Simulation summary

At the r²SCAN level, Na₂LiCu₃C₆ in R32, no. 155 shows an average electron effective mass of 0.40 mₑ.

At the r2SCAN+D3(BJ) level, C₄Cl₃CoO₄Pb in R3, no. 146 shows an average electron effective mass of 2.34 mₑ.

At the HSE level, MgPb₃S₂Se₂ in R3̄m, no. 166 shows an average electron effective mass of 0.26 mₑ.

According to r²SCAN, SnGeSi₄N₈ in I4̄, no. 82 has an average electron effective mass of 0.43 mₑ.

At the rSCAN level, MgHgTe2 in Pmn21 (-0.75% uniaxial strain along [010]) shows an average electron effective mass of 0.10 mₑ.

At the GGA-PBEsol level, RbAgSiCl₆ in P312, no. 149 shows an average electron effective mass of 0.75 mₑ.

At the r2SCAN+rVV10 level, LaTiNO₂ in I2₁2₁2₁, no. 24 (under biaxial strain of +3% in the (001) plane) shows an average electron effective mass of 0.92 mₑ.

According to GGA-PBEsol, ScGe₃O₆H₃ in R3m, no. 160 (3 GPa) has an average electron effective mass of 0.70 mₑ.

According to r²SCAN, Cs₂SiH₆ in Fm3̄m, no. 225 (ε_[001] = +1%, uniaxial) has an average electron effective mass of 0.44 mₑ.

According to r2SCAN+rVV10, Sc₂Ge₂O₅ in P3̄m1, no. 164 has an average electron effective mass of 0.59 mₑ.

According to GGA-PBEsol, Mg₄Zn₂S₃Te₃ in P3m1, no. 156 has an average electron effective mass of 0.19 mₑ.

According to r²SCAN, CdZnTe₂ in P4̄m2, no. 115 has an average electron effective mass of 0.10 mₑ.

At the TM level, AlGaS₂Te in Pmm2, no. 25 (remark: doubtful) shows an average electron effective mass of 0.52 mₑ.

According to TM, BiNbO₄ in C2/c, no. 15 has an average electron effective mass of 1.10 mₑ.

According to r2SCAN+rVV10, C₉H₅N in P1̄, no. 2 (under biaxial strain of +0.75% in the (001) plane) (remark: doubtful: the cell isn't fully relaxed) has an average electron effective mass of 2.02 mₑ.

At the r²SCAN level, Mg₂Cd₂SSe₃ in P3m1, no. 156 shows an average electron effective mass of 0.18 mₑ.

At the vdW-DF-cx level, NaNCO in R3m, no. 160 shows an average electron effective mass of 0.62 mₑ.

According to MS0, cinnabar (HgS) in P3₂21, no. 154 (shear strain of +4.5% between the [11̄00] and [112̄0] directions) has an average electron effective mass of 0.72 mₑ. Measurements on unstrained HgS (zinc blende, F-43m) find an electron mass of 0.05 m_e.

At the GGA-PBEsol level, Cs2KRhF6 in Fm-3m shows an average electron effective mass of 2.08 mₑ.

According to r²SCAN, SrZrSe₃ in Pnma, no. 62 has an average electron effective mass of 0.55 mₑ.

At the PBEsol+D3(BJ) level, CsRbH₂ in P4/mmm, no. 123 shows an average electron effective mass of 0.36 mₑ.

At the HSE level, CsTlPdSe₂ in Imm2, no. 44 shows an average electron effective mass of 0.66 mₑ.

According to HSE06+D3, PbBr₄ in C2/c, no. 15 (8 GPa) has an average electron effective mass of 0.37 mₑ.

According to HSE06+D3(BJ), C₂H₄O₂SSe in Pc, no. 7 (3 GPa) has an average electron effective mass of 0.86 mₑ.

According to GLLB-SC, orthorhombic CHN in Imm2, no. 44 has an average electron effective mass of 1.20 mₑ.

According to rVV10, Ca₂CdZnO₂S₂ in P3m1, no. 156 has an average electron effective mass of 0.27 mₑ.

According to WC, ScInPbI₆ in P312, no. 149 has an average electron effective mass of 1.83 mₑ.

At the SG4 level, Zn₃SbI₃ in Pm, no. 6 shows an average electron effective mass of 0.16 mₑ.

According to GGA-PBEsol, La₂SnN₂Se₂ in I4/mmm, no. 139 has an average electron effective mass of 0.12 mₑ.

At the BLYP level, ScTlSe₂O₈ in P3̄m1, no. 164 shows an average electron effective mass of 0.58 mₑ.

According to GGA-PBEsol, La₄Ti₃O₁₂ in R3̄, no. 148 ((0001) in-plane biaxial strain of +1.6%, no out-of-plane cell relaxation) (remark: doubtful) has an average electron effective mass of 1.94 mₑ.

According to GGA-PBEsol, PbSiTeO₆ in P6̄c2, no. 188 has an average electron effective mass of 0.44 mₑ.